Calculated properties

At the rev-vdW-DF2 level, SiH3 adsorbed on Ir(111) precovered with 2.5 Me-amd per nm² (1.61 nm² cell, Me-amd: N,N'-dimethylacetamidinate) (remark: a bond is so stretched that an adsorbate may be little more than its pieces) shows a shortest adsorbate-to-substrate Si–Ir bond distance of 2.33 Å, a shortest adsorbate-to-substrate H–Ir bond distance of 1.62 Å and a length of the Si–H bond in the adsorbed state of 1.51 Å.
At the rev-vdW-DF2 level, SiH$_{3}$ adsorbate on the Si-terminated (011) surface of IrSi (axis setting b < a < c) precovered with 5.7 F atoms per nm² (cell cross-section 1.57 nm^2) (remark: the surface itself rearranges; the layer rearranges into a lower form than its reference; an adsorbed state may be short-lived) shows a shortest adsorbate-to-substrate Si–Ir bond distance of 2.37 Å, a shortest adsorbate-to-substrate H–Ir bond distance of 1.70 Å and a max. Si-H bond length (adsorbate) of 1.80 Å.